Hf substituting for Ta (site 1 of 3) in Zr2Ta5C7 (space group P-1) (1 in 10) was studied in PBEsol, where its substitution energy E_sub equals -0.81 eV.

Within PBE, Ge substituting for Sb (site 1 of 4) in Ga3AlSb4 (space group P3m1) (1 in 16) is found to have a substitution energy E_sub of 0.48 eV.

Within LDA, an Al-for-In substitution (5-fold site) in indium sulfide (In2S3) (space group #169) (substitution level 1/12) (remark: doubtful: it includes the strain energy of another functional's geometry) is found to have a substitution energy E_sub of -1.19 eV.

A Cl-for-Se substitution (site 5 of 5) in TiSn2SSe5 (space group #156) (substitution level 1/20) was studied in WC (remark: doubtful: it includes the strain energy of another functional's geometry), where its substitution energy E_sub equals -0.75 eV.

Within r2SCAN, an Au-for-Pt substitution in half-Heusler ScPtSb (substitution level 1/8) is found to have a substitution energy E_sub of 2.18 eV.

Within r2SCAN, a Ge-for-Si substitution in MoSiAs (space group #129) (substitution level 1/8) is found to have a substitution energy E_sub of 0.55 eV.

An Al-for-Cd substitution in B1 CdO (substitution level 1/16) was studied in PBEsol, where its substitution energy E_sub equals -3.84 eV.

Within LDA, a Sn-for-Sb substitution (next to 3 Ga and 1 In) in CuPt-ordered InGaSb2 (space group #160) (substitution level 1/14) is found to have a substitution energy E_sub of 0.47 eV.

Within r2SCAN, a Cl-for-O substitution (site 4 of 4) in magnesium zinc oxide (Mg4Zn3O7) (space group #12) (substitution level 1/21) (remark: doubtful: it includes the strain energy of another functional's geometry) is found to have a substitution energy E_sub of 5.56 eV.

A substitutional Cu impurity in bcc W (substitution level 1/32) was studied in PBEsol (remark: doubtful), where its substitution energy E_sub equals 1.48 eV.

Within RPBE, a Pb-for-Al substitution (next to 9 Al, 2 Mo and 3 Ru) in intermetallic MoRuAl4 (space group #65) (substitution level 1/24) (remark: doubtful: it includes the strain energy of another functional's geometry) is found to have a substitution energy E_sub of 1.97 eV.

A Cu-for-Li substitution (site 1 of 2) in intermetallic TiNb3Li4 (space group #166) (doped at 1 in 16, biaxially strained by -1% in the (111) plane) was studied in PBEsol, where its substitution energy E_sub equals -1.14 eV.

A Sb-for-Si substitution in SiGe (space group #156) (substitution level 1/18) was studied in r2SCAN (remark: doubtful), where its substitution energy E_sub equals 0.98 eV.

Al substituting for Si in Pd2GeSi (space group Pmc21) (1 in 8) was studied in PBE, where its substitution energy E_sub equals -0.69 eV.

Within PBE, Sb substituting for Si (site 2 of 2) in GeSi5N8 (space group I-4) (1 in 10) is found to have a substitution energy E_sub of 5.97 eV.

A Pb-for-Al substitution (site 3 of 3) in GaAl3B2N6 (space group #8) (substitution level 1/9) was studied in PET-OMat-S+D3(BJ) (machine-learned potential), where its substitution energy E_sub equals 6.94 eV.